Calculated properties

r2SCAN+SOC run on Ta4W3Mo4 in C2/m finished: theoretical Eg = 0.0 eV
DFT-HSE06 run on LaFeSn3(100) surface in No. 107, 9.3 Å thick film (remark: doubtful: it includes the strain energy of another functional's geometry) finished: specific surface energy = 0.0 J m⁻²